cubic ZnTe (F4̄3m, cubic), ε_[110] = +3%, uniaxial; DFT-r2SCAN; energy relative to the unstrained cell: 5.198 meV/atom; uniaxial stress, positive in tension: 1.934 GPa
rhombohedral AlCu (R3̄m, rhombohedral), ε_[0001] = +1.5%, uniaxial; DFT-PBE; density of states within about 0.2 eV of the Fermi level: 0.325 states/eV per atom; mean Fermi velocity: 9.369 10⁵ m/s; energy relative to the unstrained cell: 1.850 meV/atom
monoclinic PdPtSi₂ (P2₁/m, monoclinic); PET-OMat-S (machine-learned potential) (remark: without LO-TO splitting); highest zone-center phonon: 386 cm⁻¹
cubic LiPdGa₂ (Pm3̄m, cubic); DFT-PBEsol; density of states within about 0.4 eV of the Fermi level: 0.304 states/eV per atom; energy relative to the Fm-3m order: 70.97 meV/atom
NiZnInAs (P3m1); SevenNet-0 (machine-learned potential); lowest optical phonon at the zone centre (negative if imaginary): 94.25 cm⁻¹
ζ′-Ag₂Ga; PET-OMat-S (machine-learned potential); volume: 17 Å³ per atom
monoclinic Ge₄SSeTe₂ (C2/m, monoclinic); DFT-PBE; volume: 24 Å³ per atom
orthorhombic In₂Al₃P₂As₃ (Imm2, orthorhombic); revPBE+D3(BJ); hole mass (harmonic mean over directions): 0.223 m_e
B2NSb (P3m1); DFT (LDA); density of states within about 0.2 eV of the Fermi level: 0.244 states/eV per atom; mean Fermi velocity: 4.241 10⁵ m/s
Rb2MgC2O6 (R-3m); DFT-PBEsol; lowest optical phonon at the zone centre (negative if imaginary): 70.93 cm⁻¹; mean electronic relative permittivity: 2.671; long-wavelength refractive index (mean over directions): 1.635; birefringence (extraordinary less ordinary index): -0.170
orthorhombic NaLiSb₂Se₄ (Pmm2, orthorhombic), ε_[001] = +2%, uniaxial; DFT-HSE06; computed band gap: 0.5 eV
hexagonal ordered GaSe₀.₅S₀.₅ (P6̄m2, hexagonal), (0001) in-plane biaxial strain of -1.5%; PBEsol+D3; volume: 22 Å³ per atom